Calculated properties

## c-In$_2$O$_3$, Na substitutional on In (NaIn), charge -1, spin 1/2, on the In site with 6 O at a mean 2.18 Å, about C1 symmetry, nucleus: In with 6 O at 2.12 to 2.22 Å, 2.16 Å from the atom with the most spin
DD-PBE0 on HSE06 geometries results
remark: this charge is never the stable one
quadrupolar coupling constant C$_Q$ of ¹¹⁵In: -95.8 MHz
spin-up minus spin-down electron count in the atom's Voronoi cell: -0.008 electrons

## ZnGaInO$_4$ (P2/m, no. 10), missing In atom neighboring a missing O atom (VIn–VO), Ga and Zn ordered in rows, charge 0, spin 1/2, on the In site with 6 O at a mean 2.19 Å and the O site with 3 In and 1 Zn at a mean 2.12 Å, about Cs symmetry, nucleus: In with 6 O at 2.12 to 2.28 Å, 3.99 Å from the atom with the most spin, mean of 2 alike
PBEsol on HSE06 geometries results
quadrupolar coupling constant C$_Q$ of ¹¹⁵In: -135 MHz
spin-up minus spin-down electron count in the atom's Voronoi cell: 0.000 electrons